Computed values

detailed balance with unit sticking on optB88-vdW//rev-vdW-DF2 predicts that SiI4 adsorbed on CoSi2(110) exposing both Co and Si atoms (remark: the same calculation in rev-vdW-DF2 missed its lab check on binding energies) has a log10 of the desorption rate constant in s⁻¹ at 200 °C of 3.4, a log10 of the desorption rate constant in s⁻¹ at 300 °C of 5.6 and a log10 of the desorption rate constant in s⁻¹ at 400 °C of 7.2.
detailed balance with unit sticking on rev-vdW-DF2 gives CH3OH adsorbed on Al-terminated D023-ZrAl3(110) (remark: this method missed its lab check on binding energies) a log10 of the desorption rate constant in s⁻¹ at 200 °C of 8.4, a log10 of the desorption rate constant in s⁻¹ at 300 °C of 9.6 and a log10 of the desorption rate constant in s⁻¹ at 400 °C of 10.5.
detailed balance with unit sticking on rev-vdW-DF2 gives the SiBr2–ScSi(010) adsorption system (scandium/silicon surface termination, Miller indices in the c < a < b setting) (remark: this method missed its lab check on binding energies) a log10 of the desorption rate constant in s⁻¹ at 200 °C of -19.0, a log10 of the desorption rate constant in s⁻¹ at 300 °C of -12.8 and a log10 of the desorption rate constant in s⁻¹ at 400 °C of -8.5.
detailed balance with unit sticking on optB88-vdW//rev-vdW-DF2 predicts that cyclo[CH2CH2CH2CH2CHCH] adsorbed on Al/Ru-terminated RuAl(110) (remark: the same calculation in rev-vdW-DF2 missed its lab check on binding energies) has a log10 of the desorption rate constant in s⁻¹ at 200 °C of 3.9, a log10 of the desorption rate constant in s⁻¹ at 300 °C of 6.2 and a log10 of the desorption rate constant in s⁻¹ at 400 °C of 7.7.
detailed balance with unit sticking on rev-vdW-DF2 predicts that SiCl4 on Rh(100) (remark: this method missed its lab check on binding energies) has a log10 of the desorption rate constant in s⁻¹ at 200 °C of 9.7, a log10 of the desorption rate constant in s⁻¹ at 300 °C of 10.6 and a log10 of the desorption rate constant in s⁻¹ at 400 °C of 11.3.
detailed balance with unit sticking on rev-vdW-DF2 gives W(C6H6)2 on W(110) (remark: this method missed its lab check on binding energies) a log10 of the desorption rate constant in s⁻¹ at 200 °C of -4.3, a log10 of the desorption rate constant in s⁻¹ at 300 °C of -0.8 and a log10 of the desorption rate constant in s⁻¹ at 400 °C of 1.7.
detailed balance with unit sticking on RPBE//rev-vdW-DF2 gives I* on Pt(111) (remark: the same calculation in rev-vdW-DF2 missed its lab check on binding energies) a log10 of the desorption rate constant in s⁻¹ at 200 °C of -8.6, a log10 of the desorption rate constant in s⁻¹ at 300 °C of -4.6 and a log10 of the desorption rate constant in s⁻¹ at 400 °C of -1.8.
detailed balance with unit sticking on RPBE//rev-vdW-DF2 gives Al(N(CH3)2)2(acac) adsorbed on Al-terminated Ni2Al3(10-11) (acac: acetylacetonate) (remark: the same calculation in rev-vdW-DF2 missed its lab check on binding energies) a log10 of the desorption rate constant in s⁻¹ at 200 °C of 9.4, a log10 of the desorption rate constant in s⁻¹ at 300 °C of 11.6 and a log10 of the desorption rate constant in s⁻¹ at 400 °C of 13.0.
detailed balance with unit sticking on rev-vdW-DF2 predicts that atomic Cl adsorbed on Al/Cu-terminated η2-CuAl(001) (axes b < c < a) (remark: this method missed its lab check on binding energies) has a log10 of the desorption rate constant in s⁻¹ at 200 °C of -28.9, a log10 of the desorption rate constant in s⁻¹ at 300 °C of -21.5 and a log10 of the desorption rate constant in s⁻¹ at 400 °C of -16.2.
detailed balance with unit sticking on rev-vdW-DF2 predicts that HMe-amd adsorbed on Al/Cu-terminated θ-CuAl2(101) (HMe-amd: N,N'-dimethylacetamidine) (remark: this method missed its lab check on binding energies) has a log10 of the desorption rate constant in s⁻¹ at 200 °C of 2.8, a log10 of the desorption rate constant in s⁻¹ at 300 °C of 5.4 and a log10 of the desorption rate constant in s⁻¹ at 400 °C of 7.1.
detailed balance with unit sticking on rev-vdW-DF2 predicts that surface-bound AlH2(MeNC(Me)NMe) on Cu(111) (Me-amd: N,N'-dimethylacetamidinate) (remark: this method missed its lab check on binding energies; some starts fell apart, so it may be short-lived) has a log10 of the desorption rate constant in s⁻¹ at 200 °C of 7.5, a log10 of the desorption rate constant in s⁻¹ at 300 °C of 9.6 and a log10 of the desorption rate constant in s⁻¹ at 400 °C of 11.0.
detailed balance with unit sticking on r2SCAN+rVV10//rev-vdW-DF2 predicts that SiH3N(C(CH3)(NCH(CH3)2))(CH(CH3)2) adsorbed on Ni/Si-terminated NiSi(010) (axes b < a < c) (remark: the same calculation in rev-vdW-DF2 missed its lab check on binding energies; a lower, chelated state may have been missed) has a log10 of the desorption rate constant in s⁻¹ at 200 °C of -7.7, a log10 of the desorption rate constant in s⁻¹ at 300 °C of -2.7 and a log10 of the desorption rate constant in s⁻¹ at 400 °C of 0.8.
detailed balance with unit sticking on r2SCAN+rVV10//rev-vdW-DF2 predicts that SiHF3 adsorbed on Si-terminated ZrSi2(021) (axes c < a < b) (remark: the same calculation in rev-vdW-DF2 missed its lab check on binding energies) has a log10 of the desorption rate constant in s⁻¹ at 200 °C of 13.0, a log10 of the desorption rate constant in s⁻¹ at 300 °C of 13.2 and a log10 of the desorption rate constant in s⁻¹ at 400 °C of 13.4.
detailed balance with unit sticking on RPBE//rev-vdW-DF2 gives SiH3I adsorbed on the (110) facet of Mo5Si3 with Si as the terminating layer (remark: the same calculation in rev-vdW-DF2 missed its lab check on binding energies; some starts fell apart, so it may be short-lived) a log10 of the desorption rate constant in s⁻¹ at 200 °C of 11.2, a log10 of the desorption rate constant in s⁻¹ at 300 °C of 12.1 and a log10 of the desorption rate constant in s⁻¹ at 400 °C of 12.7.
detailed balance with unit sticking on RPBE//rev-vdW-DF2 predicts that Ir(CH2CHCH2)(CO)3 adsorbed on Ir(100) (remark: the same calculation in rev-vdW-DF2 missed its lab check on binding energies) has a log10 of the desorption rate constant in s⁻¹ at 200 °C of -11.7, a log10 of the desorption rate constant in s⁻¹ at 300 °C of -6.2 and a log10 of the desorption rate constant in s⁻¹ at 400 °C of -2.4.
detailed balance with unit sticking on RPBE//rev-vdW-DF2 gives CH3F adsorbed on Si/Ti-terminated C54-TiSi2(131) (axes a < b < c) (remark: the same calculation in rev-vdW-DF2 missed its lab check on binding energies) a log10 of the desorption rate constant in s⁻¹ at 200 °C of 12.1, a log10 of the desorption rate constant in s⁻¹ at 300 °C of 12.5 and a log10 of the desorption rate constant in s⁻¹ at 400 °C of 12.8.
detailed balance with unit sticking on r2SCAN+rVV10//rev-vdW-DF2 gives CH3CHCH2 adsorbed on Si/Ti-terminated Ti5Si3(0001) (remark: the same calculation in rev-vdW-DF2 missed its lab check on binding energies; run without spin, with rev-vdW-DF2's change with spin added; the program warned about an electronic state) a log10 of the desorption rate constant in s⁻¹ at 200 °C of -3.6, a log10 of the desorption rate constant in s⁻¹ at 300 °C of 0.1 and a log10 of the desorption rate constant in s⁻¹ at 400 °C of 2.6.
detailed balance with unit sticking on RPBE//rev-vdW-DF2 gives AlH2(Me-amd) adsorbed on Al-terminated NiAl(100) (Me-amd: N,N'-dimethylacetamidinate) (remark: the same calculation in rev-vdW-DF2 missed its lab check on binding energies) a log10 of the desorption rate constant in s⁻¹ at 200 °C of 0.4, a log10 of the desorption rate constant in s⁻¹ at 300 °C of 4.1 and a log10 of the desorption rate constant in s⁻¹ at 400 °C of 6.6.
detailed balance with unit sticking on optB88-vdW//rev-vdW-DF2 gives HfF3 adsorbed on HfN(100) exposing both Hf and N atoms (remark: the same calculation in rev-vdW-DF2 missed its lab check on binding energies) a log10 of the desorption rate constant in s⁻¹ at 200 °C of -21.6, a log10 of the desorption rate constant in s⁻¹ at 300 °C of -14.8 and a log10 of the desorption rate constant in s⁻¹ at 400 °C of -10.0.
detailed balance with unit sticking on RPBE//rev-vdW-DF2 predicts that MoO2(acac)2 adsorbed on Mo(321) (acac: acetylacetonate) (remark: the same calculation in rev-vdW-DF2 missed its lab check on binding energies; some starts fell apart, so it may be short-lived) has a log10 of the desorption rate constant in s⁻¹ at 200 °C of -16.8, a log10 of the desorption rate constant in s⁻¹ at 300 °C of -10.0 and a log10 of the desorption rate constant in s⁻¹ at 400 °C of -5.3.